[r2SCAN] Ti₃WO₈ (Immm): E_f = -3.0 eV per atom
[PBEsol] ScS₂ (P2₁/c): E_f = -1.6 eV per atom
[PBEsol] PdCuAsSeS (Cmc21): E_f = -0.3 eV per atom
[WC] VGe2 (I4/mmm): E_f = -0.2 eV per atom
[PBEsol] CoNiV₂P₄ (P3̄m1): E_f = -0.7 eV per atom
[BEEF-vdW] Hf₇NbC₂N₂ (Pmm2): E_f = -0.9 eV per atom
[r2SCAN] LaCoPb₂ (Cmcm): E_f = -0.2 eV per atom
[r2SCAN] CrAg3S4 (P-43m) (remark: doubtful: it includes the strain energy of another functional's geometry): E_f = -0.3 eV per atom